Simulation summary

tetragonal ZrHfO4 (zirconium hafnium oxide) in P-4m2 by PW91 → frequency of the lowest Γ-point optical mode (negative values denote imaginary frequencies) 79.66 cm^-1
rhombohedral Al4P3As in R3m by PBE+D3(BJ) → frequency of the lowest Γ-point optical mode (negative values denote imaginary frequencies) 69.48 cm^-1
γ-molybdenum monocarbide in P-6m2, at 3 GPa by PET-OMat-S (machine-learned potential) → frequency of the lowest Γ-point optical mode (negative values denote imaginary frequencies) 557.6 cm^-1
TiSiC2 in P3m1, +2% biaxial strain in the (0001) plane, other dimensions held by DFT (LDA) → frequency of the lowest Γ-point optical mode (negative values denote imaginary frequencies) 210.0 cm^-1
monoclinic V3Hf2Ta3C8 (vanadium hafnium tantalum carbide) in Pm by PET-OMAD-S (machine-learned potential) → frequency of the lowest Γ-point optical mode (negative values denote imaginary frequencies) 107.8 cm^-1
MgZnSc4O8 in F-43m by DFT-PBE → frequency of the lowest Γ-point optical mode (negative values denote imaginary frequencies) 118.4 cm^-1, orientationally averaged electronic relative permittivity ε_r,∞ 4.234, zero-frequency electronic refractive index (directional average) 2.058, birefringence Δn (n_e − n_o) 0.000
CaY6Ag in P-6m2 by SevenNet-l3i5 (machine-learned potential) → frequency of the lowest Γ-point optical mode (negative values denote imaginary frequencies) -54.85 cm^-1
1T-tin diselenide in P-3m1, ε_biax = -3% in the (0001) plane by SevenNet-0+D3(BJ) (machine-learned potential) → frequency of the lowest Γ-point optical mode (negative values denote imaginary frequencies) 118.8 cm^-1
tetragonal LiPbAs (lithium lead arsenide) in P4_2/mmc by PET-MAD-S 1.6 (machine-learned potential) → frequency of the lowest Γ-point optical mode (negative values denote imaginary frequencies) -137.9 cm^-1
tetragonal silicon disulfide by PBE+D3 → frequency of the lowest Γ-point optical mode (negative values denote imaginary frequencies) 122.7 cm^-1
rhombohedral HgZnSe2 (mercury zinc selenide) in R3m, (0001) in-plane biaxial strain of +2%, no out-of-plane cell relaxation by PET-OMat-S (machine-learned potential) → frequency of the lowest Γ-point optical mode (negative values denote imaginary frequencies) 34.20 cm^-1
Ga2AlSb3 in P3m1 by DFT-PBE → frequency of the lowest Γ-point optical mode (negative values denote imaginary frequencies) 40.84 cm^-1
fergusonite yttrium niobate, +2.25% strain along [001], no Poisson relaxation by DFT-PBEsol → frequency of the lowest Γ-point optical mode (negative values denote imaginary frequencies) 128.9 cm^-1, orientationally averaged electronic relative permittivity ε_r,∞ 4.882, zero-frequency electronic refractive index (directional average) 2.210
tetradymite-type Sb2SeTe2 in R-3m, ε_biax = +2% in the (0001) plane by PBE+D3(BJ) → frequency of the lowest Γ-point optical mode (negative values denote imaginary frequencies) 49.01 cm^-1
rhombohedral cesium germanium bromide in R3m, ε_biax = +2% in the (0001) plane by DFT-PBE → frequency of the lowest Γ-point optical mode (negative values denote imaginary frequencies) 21.93 cm^-1
galena (lead sulfide), sheared by +1.2% between the [001] and [110] axes by DFT-PBE → frequency of the lowest Γ-point optical mode (negative values denote imaginary frequencies) 35.44 cm^-1